First-principles data

Formula  Symmetry  Case  Functional  Remark  Result
MgCdSeTe  R3m  -  HSE06  -  computed smallest direct gap 1.807 eV
Fe5Co2Pt  R3m  +4.5% biaxial strain in the (0001) plane  PBEsol  -  strain normal to the (0001) plane -2.389 %
rhombohedral CrZr4N5  R-3m  -  MS2  doubtful: it includes the strain energy of another functional's geometry  energy of formation -1.62 eV/atom
Ge2SiN4  Fd-3m  -0.75% biaxial strain in the (001) plane  HSE06@PBE  -  computed smallest direct gap 2.885 eV
trigonal Cu2SnIn  P-3m1  P-3m1 atomic arrangement with 50% mixed pairs  PET-OMat-S (machine-learned potential)  -  volume 19.3 Å³/atom
monoclinic RhTa  P2_1/m  -  SCAN  doubtful: it includes the strain energy of another functional's geometry  energy relative to the Pmma structure -12.91 meV/atom
SrWF6  Fm-3m  -  PBEsol  -  density of states within about 0.2 eV of the Fermi level 1.898 states/eV per atom; shear modulus (Hill average) 18.35 GPa; Young's modulus (Hill average) 49.34 GPa; elastic constant C11 138.8 GPa; elastic constant C12 9.72 GPa; elastic constant C44 4.98 GPa
tetragonal AlPdLa2  P4/mmm  -  HSE06  -  computed band gap 0.00 eV